Calculated properties

Compound & Symmetry & Case & Theory & Remark & Result \\
\hline
Al$_3$InP$_4$ & P$\bar{4}$3m, cubic & La replacing Al, ordered alloy & hybrid DFT (HSE06) & less sure for a partly filled d or f shell; a charge may not be stable; the host's gap may be too narrow & (+/0) level relative to the valence band maximum 0.04 eV; (+/0) level's depth below the conduction band minimum 2.36 eV \\
amorphous indium gallium zinc oxide with an atomic ratio of In:Ga:Zn = 2:1:2 & - & O atom (bonded to 2 In and 1 Zn; 3.89 Å from the defect) at two interstitial H from a split H2 (charge 0; as one H on metal and a hydroxyl; the metals nearest to either H are In at 1.9 Å, Zn at 2.4 Å, Zn at 2.4 Å, Zn at 2.5 Å and Zn at 2.5 Å) & LAK on r2SCAN geometries & such values missed their lab check; a learned potential made the glass & NQCC C_Q for ¹⁷O -4.11 MHz \\
monoclinic ZrO2 & P21/c & Y on Zr's site next to interstitial H, in its lowest form at each charge & DD-r2SCAN & the pair may not be bound; not checked against measurements & lowest principal value of the elastic dipole tensor for q = -2, E$_F$ = E$_{VBM}$ (positive = expansive) 9.6 eV; intermediate principal value of the elastic dipole tensor (positive = expansive) for charge state -2, Fermi level at the VBM 12.4 eV; elastic dipole tensor, max. principal value (q = -2, E$_F$ at VBM, > 0 for expansion) 23.0 eV \\
Zn substituted for one Si atom 5.1 Å below the Si-terminated C49-TiSi$_2$(021) surface & - & axes a < c < b & r2SCAN+rVV10 on rescaled rev-vdW-DF2 geometries & the same calculation in rev-vdW-DF2 missed its lab check on pure metals; the real surface would probably be partly covered by its own adatoms & substitution energy E$_{sub}$ (Zn on the Si site, elemental solid reference states) 0.48 eV \\
cleavage of SiCl$_3$N(C(CH$_3$)(NCH(CH$_3$)$_2$))(CH(CH$_3$)$_2$)* into N,N'-diisopropylacetamidinate (iPr-amd*) and SiCl$_3$* on Ni/Si-terminated NiSi(010) in the b < a < c setting & - & iPr-amd: N,N'-diisopropylacetamidinate & harmonic transition-state theory on rev-vdW-DF2 & this method missed its lab check on barriers; the path may rise further; only an estimate, as no saddle converged & log10 of the reverse rate constant in s⁻¹ at 300 °C, per site at unit coverages -10.1; log10 γ at 300 °C, γ = reaction probability per gas-surface collision -5.1 \\
hafnium(IV) oxide & Pca2$_1$, orthorhombic & C replacing O, 4-coordinate O site, mean O–Hf bond length 2.18 Å, spin-only moments 0 μB (charge +6) and 1 μB (charge +5), charge +6 in a higher-lying local minimum & DFT (r2SCAN) & it has rearranged away from the named sites; one charge is never the lowest (negative U); an unsure charge correction; a lower structure may be missing & total mass-weighted distortion ΔQ (+6/+5) 3.17 amu^½ Å; maximum atomic displacement between charge states +6 and +5 0.29 Å \\
tantalum monophosphide & I4$_1$md, tetragonal & self-supporting film (orientation (100), thickness 1.83 nm), 11-atomic-layer film with current flowing along [001] at 300 K & PBEsol on rescaled r2SCAN geometries & not checked against measurements; functionals differ widely on its moments & ballistic conductance per unit width 1.86 G₀/nm; conductance per unit cross-section in the ballistic limit 0.0792 ×10¹⁵ S/m²; specific ballistic conductance (G/A) divided by its bulk value 3.28; σ/σ$_{bulk}$ in the constant relaxation time approximation with τ = τ$_{bulk}$ 1.39 \\
Ga vacancy-H complex in the near-interface region of Al2O3 on As-terminated (001) In0.5Ga0.5As & - & 5.4 Å below the upper Al2O3/As-terminated In0.5Ga0.5As(001) interface (interface 1), in the In0.5Ga0.5As & HISS & one site in one model; includes a wider rearrangement of the stack; the same calculation in HSE06 missed its lab check & E$_t$ − E$_v$ (+2/0), In$_{0.5}$Ga$_{0.5}$As 0.31 eV; E$_t$ − E$_v$ (0/-2), In$_{0.5}$Ga$_{0.5}$As 0.44 eV \\
amorphous indium gallium zinc oxide with an atomic ratio of In:Ga:Zn = 3:1:1 & - & O atom (bonded to 3 In; 2.65 Å from the defect) at an O vacancy with one H 2.7 Å away (charge -1; as H on metal; the missing O was bonded to 4 In; the metals nearest to the vacant site are In at 1.9 Å, In at 2.3 Å, In at 2.6 Å, In at 2.7 Å and In at 2.8 Å) & LAK on r2SCAN geometries & such values missed their lab check; a learned potential made the glass; it may ionize in a larger cell; metals trap two of the electrons, and in HSE06 such forms are almost never as stable as charge +1 & NQCC C_Q for ¹⁷O -5.36 MHz \\
bare Au(111) & - & ordered monolayer of the sulfonic acid C18H38O3S (R-SO3H → RSO3* + ½ H2, R = octadecyl), 4.58 molecules per nm², 1 per cell & rev-vdW-DF2 & this kind of calculation missed its lab check; without the herringbone reconstruction & monolayer thickness (top atom of the uncoated surface to top atom of the molecules, excluding H) 21.2 Å \\
Ir(111) with one fcc-bound O atom per four top-layer Ir atoms (2×2 periodicity) & - & surface Ir atom (bonded to 9 Ir, and to Br of the adsorbate; 1.2 Å below the adsorbate-free surface's top heavy atom; one of 4 alike) beside reacted SiBr4 (split into Br2Si (on Ir and O) and 2 × Br (on Ir)), adsorption density 0.98 nm⁻² & r2SCAN on r2SCAN+rVV10 geometries & other products may be lower & ground-state partial charge on Ir from Bader analysis 0.02 e; q$_{Bader}$(Ir) with the core hole (hole charge included) -0.14 e; highest minus lowest initial-state Ir 4f7/2 core-level shift (CLS) among like atoms 0.25 eV \\
gaseous MgCp2(NH3) & - & name: amminebis(cyclopentadienyl)magnesium & binary-encounter-Bethe (BEB) theory on G0W0 levels//ωB97X-D3(BJ) & not checked against measurements & total electron ionization cross section at 8 eV 0.179 Å²; total electron ionization cross section at 10 eV 1.92 Å²; total electron ionization cross section at 12 eV 3.69 Å²; total electron ionization cross section at 15 eV 7.52 Å²; total electron ionization cross section at 20 eV 14.1 Å²; total electron ionization cross section at 30 eV 23.6 Å² \\